We ran DFT (r2SCAN) on cubic W13Re12Ga4 (110) in I-43m and found that its specific surface energy is 2.86 J/m².

When cubic Tl2ZnO4 (310) in Fd-3m is calculated with DFT (r2SCAN), the specific surface energy is 0.81 J/m².

We ran DFT (r2SCAN) on tetragonal V3WRe4OsAl (114) in I4/mmm and found that its specific surface energy is 3.60 J/m².

When the (331) surface of MgPtGa in F-43m is calculated with DFT (r2SCAN), the specific surface energy is 1.02 J/m².